decomposition of surface-bound CCCHO to surface-bound CHCC and oxygen adatom on Rh(100) / r²SCAN+rVV10//rev-vdW-DF2 (remark: the same calculation in rev-vdW-DF2 missed its lab check) / activation barrier from the adsorbed reactant 1.38 eV